{"compound": "ordered Ba0.5Sr0.5RuO3", "space_group": "Amm2, orthorhombic", "method": "r²SCAN", "D(E) averaged from about 0.2 eV below to about 0.2 eV above EF [states/eV per atom]": 0.612}
{"compound": "Th3Si2", "space_group": "P4/mbm", "system": "+2% biaxial strain in the (100) plane", "method": "r2SCAN+SOC", "D(E) averaged from about 0.2 eV below to about 0.2 eV above EF [states/eV per atom]": 0.816}
{"compound": "PtAuIn2Ge2", "space_group": "R-3m, rhombohedral", "system": "-1.6% uniaxial deformation along [11-20]", "method": "PBE", "D(E) averaged from about 0.2 eV below to about 0.2 eV above EF [states/eV per atom]": 0.395, "ΔE vs. the undeformed cell [meV/atom]": 0.362, "uniaxial stress σ (positive in tension) [GPa]": -0.456}
{"compound": "PbIrPAs", "space_group": "P3m1, trigonal", "system": "ε_biax = -2% in the (0001) plane", "method": "LAK", "D(E) averaged from about 0.2 eV below to about 0.2 eV above EF [states/eV per atom]": 0.420, "⟨vF⟩ [10⁵ m/s]": 6.767}
{"compound": "Pb3Si5", "space_group": "Amm2, orthorhombic", "method": "r²SCAN", "D(E) averaged from about 0.2 eV below to about 0.2 eV above EF [states/eV per atom]": 0.234}
{"compound": "hexagonal PtSn", "system": "-1.5% uniaxial deformation along [0001]", "method": "LAK", "D(E) averaged from about 0.2 eV below to about 0.2 eV above EF [states/eV per atom]": 0.334, "⟨vF⟩ [10⁵ m/s]": 10.95}
{"compound": "Co2PI", "space_group": "R-3m, rhombohedral", "system": "in the unit cell of Fe2PI", "method": "r²SCAN", "D(E) averaged from about 0.2 eV below to about 0.2 eV above EF [states/eV per atom]": 0.616, "⟨vF⟩ [10⁵ m/s]": 2.556}
{"compound": "HgZn4As3", "space_group": "P4/mmm", "method": "optB88-vdW", "D(E) averaged from about 0.2 eV below to about 0.2 eV above EF [states/eV per atom]": 0.303, "polycrystalline shear modulus in the Voigt-Reuss-Hill approximation [GPa]": 10.22, "isotropic Young's modulus in the Voigt–Reuss–Hill (VRH) scheme [GPa]": 27.31, "C11 [GPa]": 67.18, "C12 [GPa]": 9.19, "C13 [GPa]": 20.09}